{"compound": "AlN(10-10) with 1 ML NH2 atop surface Al and 1 ML H atop surface N (one per site)", "system": "band of the symmetric N-C stretch of CH3 bonded to N (mixed with the rock of CH3 bonded to N; 3 modes per cell) at the reacting site after the step N-H* + Hf(NMe2)4 → N-Hf(NMe2)3* + HNMe2, computational cell 0.9 nm² in area", "method": "r²SCAN+rVV10", "remark": "noisy force constants; the product may have lower forms", "bond-projected interatomic force constant in Cartesian coordinates [eV/Å²]": 20.1, "participation of the named motion in the band [%]": 48}